Calculated properties

Formula, Space group, Case, Method, Remark, Result
rhombohedral perovskite LaAlO3, -, point defect Cu(i), DD-RSH-CAM, a lower state may be missing; this method missed its lab check on levels, "zero-phonon line for hole capture in charge state +1 3.52 eV; E_rel (h⁺ capture at q = +1) 1.41 eV; average phonon energy for hole capture in charge state +1 70 meV; ΔE_b (classical, nonradiative hole capture, q = +1) 0.79 eV; emission maximum assuming radiative hole capture by a center of charge +1 2.11 eV; emission linewidth at room temperature for hole capture by the +1 charge state 0.79 eV"
MgZnO2, "Pmc2_1, #26", "point defect B(Mg), ordered alloy, chemical potentials referenced to the elemental phases", r²SCAN with HSE06 band edges, not checked against measurements, "formation energy ΔE_f with the Fermi level at the center of the bandgap 0.70 eV; energetically most favorable charge state, Fermi level halfway between VBM and CBM 1 e"
amorphous InGaZnO_x (In/Ga/Zn molar ratio 2/3/1), -, O atom (of those within 4 Å) whose 1s level changes most at an O vacancy (charge 0), HSE06 on r²SCAN geometries, such values missed their lab check; a learned potential made the glass; some sites may ionize in a larger cell; some sites include a lasting rearrangement of the glass, "average absolute ¹⁷O quadrupole coupling constant C_Q for 32 sites 4.23 MHz; lowest absolute value of C_Q(¹⁷O) across 32 sites 1.11 MHz; upper end of the range of ¹⁷O C_Q magnitudes across 32 sites 5.86 MHz; standard deviation (1σ) of the magnitude of the ¹⁷O quadrupolar coupling constant C_Q over 32 sites 1.17 MHz; 6-site mean of the magnitude of C_Q = eQV_zz/h for O-17 bound to 2 In and 1 Ga 4.62 MHz; magnitude of the ¹⁷O quadrupole coupling constant C_Q (e²qQ/h), mean of 3 sites bonded to 2 In, 1 Ga and 1 Zn 2.37 MHz"
4H-SiC, P63mc, "Be on Si's site next to Mg on Si's site, in its lowest form at each charge", DFT-HSE06, the spin is unsure; its two charges lie on unlike sites or axes; it may have changed its form; not checked against measurements, "defect level E(-1/-2) − E_v, (001) biaxial strain of +2% 0.987 eV"
TiSi2, "Fddd, #70", "vacancy-assisted Ir migration, starting from Ir_Si + V_Si, lowest-energy pair with Ir moved to the Ti site, axes a < b < c", PBEsol on r²SCAN geometries, not checked against measurements; the host rearranges differently round the pair and the lone vacancy, solute–vacancy binding enthalpy at 0 K (positive when the pair is bound) 1.29 eV
amorphous In-Zn-O with In:Zn = 1:3, -, "O atom (bonded to 1 In and 3 Zn; 3.83 Å from the defect) at interstitial H (charge -1; as H on metal; nearest metals Zn at 1.6 Å, Zn at 1.7 Å, Zn at 2.8 Å, Zn at 3.1 Å and Zn at 3.2 Å)", DFT-r2SCAN, such values missed their lab check; a learned potential made the glass; usually not the lowest form at this charge; includes a lasting rearrangement of the glass, C_Q(¹⁷O) -1.79 MHz; electric-field-gradient (EFG) asymmetry η 0.72
amorphous InGaZnO_x (In/Ga/Zn molar ratio 1/3/2), -, "In atom (bonded to 6 O; 3.52 Å from the defect) at interstitial H (charge +1; as a hydroxyl; nearest metals Ga at 2.5 Å, Ga at 2.5 Å, Ga at 3.3 Å, Zn at 3.4 Å and Ga at 3.5 Å)", HSE06 on r²SCAN geometries, "such values missed their lab check, which had only other elements; a learned potential made the glass", ¹¹⁵In quadrupolar coupling constant C_Q 395 MHz
the aqueous cleavage of the Ge-Se bond of GeH2(OH)-SeGeH3 (a cluster model of GeSe) by HCl, -, "3 further explicit waters, etchant at 1 mol/L, its parts already together, associative path", LC-ωPBE-D3(BJ)/SMD//B3LYP-D4, "this method missed its lab check; no saddle was found, so a constrained structure stands in for it", "ΔG‡(TS1) vs. separated reactants (Ge–Cl formation, 25 °C) 46.6 kJ mol⁻¹"
amorphous HfO2 with 6.7 F atoms/nm², -, "F atom (bonded to 2 Hf of the surface) of reacted XeF2 (split into Xe (with no bond to the surface) and 2 × F (on Hf)), coverage = 0.84/nm2", PBEsol ΔSCF on r²SCAN+rVV10 geometries, "not checked against measurements; one small patch, and a learned potential made the glass; the surface is metastable, as it has a lower form; other products may be lower", ΔBE(F 1s) vs. F bonded to Xe in XeF2(g) 0.01 eV
solid CoGa2(C5H10O2)2(tBu)4 (C5H10O2 has SMILES CC(C)(C[O-])C[O-]), -, "ordered model of a disordered molecular solid, P-1 symmetry, primitive-cell Z = 3", r²SCAN+rVV10//rev-vdW-DF2, the same calculation in rev-vdW-DF2 missed its lab check on differences between like compounds, sublimation energy at 0 K without ZPE 150.9 kJ mol⁻¹; estimated sublimation enthalpy ΔH_sub at 298 K (static ΔE_sub − 2RT) 145.9 kJ mol⁻¹
reactant complex of the gas-phase protolysis Pt(CH3)2Cp(OH) + H2O → Pt(CH3)Cp(OH)2 + CH4, -, 2S+1 = 1, ωB97X-D3(BJ), -, d(H–C) for the bond formed by the reaction 4.16 angstrom; Mayer bond order of the H–C bond formed in the reaction 0.00
gaseous TaO(OH), -, name: hydroxooxotantalum, CCSD(T)//ωB97X-D3(BJ), not checked against measurements; lacks much of the ion's spin-orbit lowering, adiabatic electron affinity (EA_a) 1.20 eV